First-principles data

At the HSEsol level, CaMgGe in P4/nmm (remark: without LO-TO splitting) shows a highest zone-center phonon frequency of 301 cm-1.